Calculated properties

| Formula | Functional | Remark | Gibbs free energy change on adsorption (harmonic) at 200 °C and 10 Pa [eV] | Gibbs free energy change on adsorption (harmonic) at 300 °C and 10 Pa [eV] | Gibbs free energy change on adsorption (harmonic) at 400 °C and 10 Pa [eV] |
|---|---|---|---|---|---|
| AlH3 adsorbed on Mo(110) | optB88-vdW//rev-vdW-DF2 | the same calculation in rev-vdW-DF2 missed its lab check on binding energies; some starts fell apart, so it may be short-lived | -1.89 | -1.65 | -1.42 |